Simulation summary

Compound	Symmetry	Theory	Volume [Å³/atom]
Ba4AgZn3	Pmm2	DFT-r2SCAN	35.5